Simulation summary

formula & symmetry & functional & result \\
\hline
Ag2MnGeTe4 & I-42m & r2SCAN+SOC & Mn orbital magnetic moment (spin quantization axis along [0 −0.09 1]) 0.033 μ_B; m_orb(Mn) for M ∥ a 0.022 μ_B \\
YCoRh & Imma & r2SCAN+SOC & Y orbital moment for magnetization along the c axis -0.010 μ_B; Rh orbital moment for magnetization along the c axis 0.026 μ_B; m_orb(Y) for M ∥ a -0.009 μ_B; m_orb(Rh) for M ∥ a 0.037 μ_B \\
V2NiPt8 & Immm & r2SCAN+SOC & V orbital moment for magnetization along the c axis 0.013 μ_B; Ni orbital moment for magnetization along the c axis 0.042 μ_B; m_orb(Ni) for M ∥ b 0.033 μ_B \\
CrICl2 & C2/m & r2SCAN+SOC & orbital moment μ_L of Cr with magnetisation parallel to [304] 0.011 μ_B; orbital moment μ_L of I with magnetisation parallel to [304] 0.024 μ_B; m_orb(I) for M ∥ b 0.020 μ_B \\
CrPd5Sb & P4/mmm & r2SCAN+SOC & Cr orbital moment for magnetization along the c axis 0.024 μ_B; m_orb(Cr) for M ∥ a 0.024 μ_B \\
VIrSi & Pnma & r2SCAN+SOC & m_orb(V) for M ∥ a 0.034 μ_B; m_orb(Ir) for M ∥ a 0.010 μ_B; m_orb(V) for M ∥ b 0.032 μ_B; m_orb(Ir) for M ∥ b 0.005 μ_B \\
VFeB3 & Cmcm & r2SCAN+SOC & V orbital moment for magnetization along the c axis -0.001 μ_B; Fe orbital moment for magnetization along the c axis 0.019 μ_B; m_orb(V) for M ∥ b -0.005 μ_B; m_orb(Fe) for M ∥ b 0.025 μ_B \\
NaSr3RuO6 & R-3c & r2SCAN+SOC & Ru orbital moment for magnetization along the c axis -0.011 μ_B; m_orb(Ru) for M ∥ a -0.010 μ_B \\
ScVRu & Cmcm & r2SCAN+SOC & V orbital magnetic moment (spin quantization axis along [1 −0.11 0]) -0.016 μ_B; Ru orbital magnetic moment (spin quantization axis along [1 −0.11 0]) 0.004 μ_B; V orbital magnetic moment (spin quantization axis along [1 0.47 0]) -0.011 μ_B; Ru orbital magnetic moment (spin quantization axis along [1 0.47 0]) -0.001 μ_B \\
YTa2Fe2 & I4/mmm & r2SCAN+SOC & m_orb(Fe) for M ∥ a 0.028 μ_B \\
TaFeRhAl & F-43m & r2SCAN+SOC & Fe orbital moment for magnetization along the c axis 0.043 μ_B; Rh orbital moment for magnetization along the c axis 0.020 μ_B; m_orb(Rh) for M ∥ a 0.006 μ_B \\
FeIrSi & Pnma & r2SCAN+SOC & Fe orbital moment for magnetization along the c axis 0.053 μ_B; m_orb(Fe) for M ∥ b 0.056 μ_B; m_orb(Ir) for M ∥ b 0.033 μ_B \\